| compound | symmetry | system | functional | remark | result |
|---|---|---|---|---|---|
| InN | F-43m | at 3 GPa | DFT (PBEsol) | - | enthalpy relative to the wurtzite structure 11.21 meV/atom; shear modulus (Hill average) 46.38 GPa; Young's modulus (Hill average) 125.2 GPa |
| zinc-blende SiGe | F-43m | at 2 GPa | Tersoff (force field) | - | enthalpy relative to the wurtzite structure 0.000 meV/atom |
| B1 cadmium sulfide | - | pressure: 3 GPa | revPBE | doubtful: it includes the strain energy of another functional's geometry | enthalpy relative to the wurtzite structure 68.72 meV/atom |
| gallium antimonide | #205 | pressure: 2 GPa | PET-MAD-S 1.6 (machine-learned potential) | - | enthalpy relative to the wurtzite structure 86.07 meV/atom |
| AlSb | P63/mmc | at 0.5 GPa | BLYP+SOC | doubtful: it includes the strain energy of another functional's geometry | enthalpy relative to the wurtzite structure 375.0 meV/atom |
| MgTe | Fm-3m | at 3 GPa | MACE-MPA-0 (machine-learned potential) | - | enthalpy relative to the wurtzite structure -53.99 meV/atom |